Simulation summary

AgS2O6F2 (silver(II) fluorosulfate) (P2_1/c, no. 14), (100) slab, terminated by O over SO and, on the other side, terminated by O over SOF by r2SCAN meta-GGA -> mean surface energy 0.12 J/m², filled surface states above valence top 0.17 eV, mean tensile surface stress averaged over directions 0.1 N/m
IrGe4 (P3_121, no. 152), (10-10) slab, terminated by Ge over Ir and, on the other side, terminated by Ge over Ge and IrGe2 by r2SCAN meta-GGA -> mean surface energy 1.10 J/m², mean tensile surface stress averaged over directions 1.1 N/m
cuprite (copper(I) oxide), (221) slab, terminated by half a layer of Cu over O by r2SCAN meta-GGA -> mean surface energy 0.84 J/m², mean tensile surface stress averaged over directions 0.7 N/m
Sn2Zn2SbAs3 (C2, no. 5), (001) slab, terminated by half a layer of Sb over Zn by r²SCAN+rVV10 -> mean surface energy 0.75 J/m², mean tensile surface stress averaged over directions 1.3 N/m